DFT results

Calculations on orthorhombic NiFeB2 (Pmc21) with GGA-PBEsol yield a volume per atom of 8 Å³ per atom. Calculations on a 2D sheet of WSeTe with GGA-PBE (remark: doubtful) yield a conduction band minimum below the vacuum level of 3.2 eV. With LDA, we obtain for simple cubic germanium a N(E) within ~0.4 eV of EF of 0.455 states/eV per atom and an ω_max(Γ) of the simulation cell of 150.0 cm^-1. Calculations on monoclinic ordered Ta0.5Nb0.5P (Cm) (under biaxial strain of +1.6% in the (010) plane, other dimensions fixed) with GGA-PBEsol yield a mean NN distance of 2.542 angstrom, a distance from tantalum to the closest atom in its first coordination shell of 2.537 angstrom and a maximum distance from Ta to its first-shell neighbors of 2.551 angstrom. Calculations on LaAuAl3 (I4mm) with AM05 yield a N(E) within ~0.2 eV of EF of 0.257 states/eV per atom. Calculations on monoclinic Sn3Cd3Mg2O8 (C2) with LDA yield an electron effective mass m* of 1.12 m_0. Calculations on cubic YLi2 (Fd-3m) with LDA yield a volume per atom of 22 Å³ per atom. With GGA-PBE, we obtain for tetragonal InAuMn2 (P4/mmm) (under biaxial strain of +2% in the (110) plane, other dimensions fixed) a N(E) within ~0.4 eV of EF of 0.593 states/eV per atom, a highest spin moment of any atom of 3.743 Bohr magnetons, an E(ε) − E(0) of 7.853 meV atom⁻¹ and a mean biaxial stress (tension positive) of 3.589 GPa. Calculations on AuGaO2 (R-3m) with MACE-MPA-0 (machine-learned potential) yield a c44 of 31.69 GPa, an ω_max(Γ) of the simulation cell of 549.3 cm^-1, a Poisson's ratio (Voigt–Reuss–Hill average) of 0.336, a longitudinal sound velocity vl (polycrystalline) of 4.471 km s⁻¹, a transverse elastic wave velocity in the polycrystal of 2.221 km s⁻¹ and a Debye temperature (elastic) of 318.5 K. Calculations on hexagonal WSSe (P-6m2) (biaxially strained by +0.8% in the (0001) plane) with GFN1-xTB (tight binding) yield a volume per atom of 18 Å³ per atom. With MACE-MPA-0 (machine-learned potential), we obtain for tetragonal CrHf3C2N2 (P4mm) a lowest ω_opt(Γ) (< 0 if imaginary) of 46.51 cm^-1. Calculations on WMoCo6 (P4/mmm) with SevenNet-0 (machine-learned potential) yield a Hill shear modulus of 83.32 GPa, a Hill-averaged Young's modulus of 227.3 GPa, a c11 of 410.0 GPa, a c12 of 187.2 GPa, a c13 of 240.6 GPa and a c33 of 353.6 GPa. With GGA-PBE, we obtain for monoclinic PdCo2HfSi4 (Pm) (biaxially strained by -1.5% in the (010) plane) a volume per atom of 14 Å³ per atom. With r²SCAN+rVV10, we obtain for stannite-type FeCu2GeSe4 a net magnetic moment μ of 0.0 Bohr magnetons per atom. With GGA-PBE, we obtain for Ta3NbO10 (Pmm2) (-1% biaxial strain in the (100) plane) a calculated min. direct gap of 2.412 eV. With GFN1-xTB (tight binding), we obtain for monoclinic MoTi5N6 (C2/m) a volume per atom of 9 Å³ per atom.